compound; system; functional; remark; effective coordination number (ECoN) of cation layer 1 from the higher-vacuum-level surface; effective coordination number (ECoN) of cation layer 2 from the higher-vacuum-level surface; effective coordination number (ECoN) of cation layer 3 from the higher-vacuum-level surface; effective coordination number (ECoN) of cation layer 4 from the higher-vacuum-level surface; effective coordination number (ECoN) of cation layer 5 from the higher-vacuum-level surface; effective coordination number (ECoN) of cation layer 6 from the higher-vacuum-level surface
a free-standing (100) film of 6 cation layers cut from antipolar orthorhombic (Pbca) Hf0.5Zr0.5O2; indexed on a 10.0 × 5.2 × 5.1 Å cell, Hf and Zr in alternate planes, with 1 × (3 O replaced by 2 N) on each face per 27 Å² cell; r²SCAN+rVV10; not checked against measurements; 4.8; 5.8; 6.8; 6.8; 6.5; 4.8